Ir(CH2CHCH2)(CO)3* → Ir(CH2CHCH)(CO)3* + H* on Ir(211) precovered with 2.2 CH2CHCH2/nm² (lateral cell area: 1.82 nm²) was studied in r²SCAN+rVV10//rev-vdW-DF2 (remark: the same calculation in rev-vdW-DF2 missed its lab check on clean surfaces' barriers; it may split as it lands), where its reaction barrier measured from the adsorbed reactant equals 0.50 eV.
the reaction HI* → H* + I* on Mo(110) precovered with 2.3 (Cp) per nm² (lateral cell area: 1.75 nm²) was studied in optB88-vdW//rev-vdW-DF2 (remark: the same calculation in rev-vdW-DF2 missed its lab check on clean surfaces' barriers; the saddle is mainly another motion than the bond's breaking), where its reaction barrier measured from the adsorbed reactant equals 0.05 eV and its E_a of the reverse step, with the products adsorbed apart as the reference equals 2.59 eV.
the fragmentation of surface-bound Ru(CO)5 into surface-bound Ru(CO)4 and CO on the (0001) face of ruthenium initially covered by 3.8 CO/nm² (lateral cell area: 1.59 nm²) was studied in RPBE//rev-vdW-DF2 (remark: a ligand is bound by another atom than usual; it may split as it lands; the saddle is mainly another motion than the bond's breaking; the top lies below the separated reactants or products), where its reaction barrier measured from the adsorbed reactant equals -0.30 eV.
Rh(CH2CHCH2)3* → Rh(CH2CHCH2)2(CH2CHCH)* + H* on Rh(211) precovered with 2.2 CH2CHCH2/nm² (lateral cell area: 1.78 nm²) was studied in optB88-vdW//rev-vdW-DF2 (remark: the same calculation in rev-vdW-DF2 missed its lab check on clean surfaces' barriers), where its reaction barrier measured from the adsorbed reactant equals 0.29 eV, its transition-state energy relative to the gas-phase reactant equals -1.74 eV and its ΔE_a,app (covered − clean), with gas-phase reference states equals 1.88 eV.
Within rev-vdW-DF2, the splitting of surface-bound Ni(CH2CHCH2)2 into surface-bound Ni(CH2CHCH2)(CH2CHCH) and H on the Al/Ni-terminated (110) face of NiAl already carrying 22.4 adsorbed nickel atoms per square nanometer (lateral cell area: 0.94 nm²) (remark: this method missed its lab check on clean surfaces' barriers; the surface itself rearranges; the layer rearranges into a higher form than its reference, and a lower one may exist; an adsorbed state may be short-lived) is found to have a reaction barrier measured from the adsorbed reactant of 0.91 eV.
the reaction Ru(acac)(CO)* → Ru(acac)* + CO* on Al/Ru-terminated RuAl(110) (acac: acetylacetonate) was studied in optB88-vdW//rev-vdW-DF2 (remark: the same calculation in rev-vdW-DF2 missed its lab check), where its reaction barrier measured from the adsorbed reactant equals 0.50 eV.